DFT results

PdSeO3 (P21/m), -1.6% biaxial strain in the (001) plane by r2SCAN+rVV10 (remark: without LO-TO splitting) => top optical phonon 775 cm-1
SrIn2S4 (I422) by r2SCAN+D3(BJ)-ATM => static permittivity 11
Cd3ZnTe2S2 (Pmm2) by MACE-MPA-0 (machine-learned potential) => energy of formation -0.5 eV/atom
PtCs2 (Fm-3m, No. 225) by TASK => calculated smallest direct gap 2.527 eV
ZnBeTeSe (Pmc21, No. 26) by PBEsol+D3(BJ) => mean electronic relative permittivity 7.496, long-wavelength refractive index (mean over directions) 2.738
InTl2Cs3O6 (C2/m, No. 12) by GGA-PBEsol (remark: doubtful) => hole mass (harmonic mean over directions) 1.527 m_e
CrYF6 (R-3, No. 148), on the lattice of BiCrF6 by r2SCAN+rVV10 => net moment 0.4 μB/atom
CrNiO3 (R-3) by r²SCAN => energy of formation -1.8 eV/atom